First-principles data

carbon (C) [Fd-3m, No. 227], [001] axis strained uniaxially by -1% / GGA-PBE / lowest Γ-point phonon frequency excluding acoustic modes (imaginary reported as negative): 1302 cm-1